DFT results

We ran r²SCAN+rVV10//rev-vdW-DF2 on HCl(ads) on Ru(0001) (remark: the same calculation in rev-vdW-DF2 missed its lab check; some starts fell apart, so it may be short-lived) and found that its energy of adsorption (negative = exothermic) is -0.47 eV. When OH adsorbed on amorphous SiO2 with 2.1 OSiMe3 and 2.1 OH per nm² (coverage 0.69 per nm², intact) is calculated with HSE06-D3//r²SCAN+rVV10 (remark: not checked against measurements; distant slab atoms move, so it may depend on the cell's size; one small patch, and a learned potential made the glass; the surface is metastable, as it has a lower form), the adsorption energy, defined as E(adsorbate/surface) − E(surface) − E(free adsorbate) is -0.05 eV. When Zn(C2H5)2 adsorbed on Rh(111) precovered with 6.0 Cl per nm² (1.01 nm² cell) is calculated with RPBE//rev-vdW-DF2 (remark: the same calculation in rev-vdW-DF2 missed its lab check on clean surfaces), the energy of adsorption (negative = exothermic) is 0.50 eV. When SiCl4 on hydroxylated SrO-terminated tetragonal SrTiO3(001) with 3.3 μ2-OH (Sr–OH–Sr) and 3.3 lattice OH per nm² (coverage 0.83 per nm², intact) is calculated with rev-vdW-DF2//r²SCAN+rVV10 (remark: not checked against measurements; the real surface's reconstruction is left out; the surface is metastable, as it has a lower form; at best metastable, as a reacted form is lower in r2SCAN+rVV10; a bond of the surface opens), the adsorption energy, defined as E(adsorbate/surface) − E(surface) − E(free adsorbate) is -2.56 eV. We ran HSE06-D3//r²SCAN+rVV10 on iPrOH adsorbed on β-Si3N4(0001) with 6.0 NH2 and 6.0 NH per nm² (coverage 0.67 per nm², intact) (remark: not checked against measurements) and found that its adsorption energy, defined as E(adsorbate/surface) − E(surface) − E(free adsorbate) is -0.58 eV. When HBr on bare TiN(111) (Ti termination) (coverage 1.08 per nm², intact) is calculated with r²SCAN+rVV10 (remark: this method missed its lab check; the slab's magnetism is unchecked; the slab's magnetism is probably much exaggerated; at best metastable, as a reacted form is lower in r2SCAN+rVV10), the adsorption energy, defined as E(adsorbate/surface) − E(surface) − E(free adsorbate) is -0.50 eV. We ran rev-vdW-DF2//r²SCAN+rVV10 on SiMe2Cl2 adsorbed on amorphous HfO2 with 6.7 OH per nm² (coverage 0.84 per nm², intact) (remark: not checked against measurements; one small patch, and a learned potential made the glass; at best metastable, as a reacted form is lower in r2SCAN+rVV10; a bond of the surface opens) and found that its adsorption energy, defined as E(adsorbate/surface) − E(surface) − E(free adsorbate) is -0.76 eV. We ran vdW-DF2 on Ti(OMe)4 adsorbed on bare Mo(110) (coverage 0.89 per nm², intact) (remark: the same calculation in r2SCAN+rVV10 missed its lab check; counts from the monomer, though the vapour can be largely dimers) and found that its adsorption energy, defined as E(adsorbate/surface) − E(surface) − E(free adsorbate) is -2.03 eV. When Al(CH3)Cl2/IrAl(110) with mixed Al/Ir termination is calculated with optB88-vdW//rev-vdW-DF2 (remark: the same calculation in rev-vdW-DF2 missed its lab check), the energy of adsorption (negative = exothermic) is -1.94 eV and the formation energy referenced to solid Al and gas-phase CH4, HCl and H2 is -3.72 eV. When adsorbed SiH3OC(CH3)(CHC(CH3)(O)) on PtSi(011) (Si termination, lattice parameters b < a < c) is calculated with r²SCAN+rVV10//rev-vdW-DF2 (remark: the same calculation in rev-vdW-DF2 missed its lab check; a lower, chelated state may have been missed), the energy of adsorption (negative = exothermic) is -2.94 eV and the ΔE_form (ref. CH4(g), H2O(g), SiH4(g), H2(g)) is 2.89 eV. We ran HSE06-D3//r²SCAN+rVV10 on hexafluoroacetylacetone (enol) adsorbed on Si(100)-(2×1), with one Cl on each dimer atom (coverage 0.85 per nm², intact) (remark: not checked against measurements) and found that its adsorption energy, defined as E(adsorbate/surface) − E(surface) − E(free adsorbate) is -0.36 eV. We ran r²SCAN+rVV10 on SiMeCl3 adsorbed on bare Ir(111) (coverage 0.98 per nm², intact) (remark: this method missed its lab check; at best metastable, as a reacted form is lower in r2SCAN+rVV10) and found that its adsorption energy, defined as E(adsorbate/surface) − E(surface) − E(free adsorbate) is -0.65 eV.